Calculated properties

Within harmonic transition-state theory on r2SCAN+rVV10//rev-vdW-DF2, the reaction Mo(NH2)F3* → MoF3* + NH2* on Mo/N-terminated β-Mo2N(001) (remark: the same calculation in rev-vdW-DF2 missed its lab check on barriers; may include the slab's own magnetism) is found to have a log10 of the forward rate constant in s⁻¹ (200 °C) of -2.6, a log10 of the forward rate constant in s⁻¹ (300 °C) of 0.2 and a log10 of the forward rate constant in s⁻¹ (400 °C) of 2.2.